formula & case & method & remark & work of cleaving inside the NiSi2, leaving its interfacial layer attached [J/m²] \\
\hline
the coincidence interface of Si-terminated NiSi2(111) with Ta-terminated WC-type TaN(0001) & matched at 7:12 surface cells, rotated by 10.9°, TaN strained by -1% and -1% & PBEsol & not checked against measurements; an idealized interface & 2.26 \\